When TeAsI [Pm] (Pm order with 67% unlike pairs) is calculated with HSE06+D3, the energy per atom referenced to the P21/m atomic arrangement is 159.1 meV atom⁻¹.